Computed values

| compound | system | theory | theoretical band gap [eV] |
|---|---|---|---|
| Au₃SbBi₂ | (100)-cut slab, ~14 Å thick ({11-20} of the parent hexagonal lattice), outermost Bi replaced by As | HISS | 0.00 |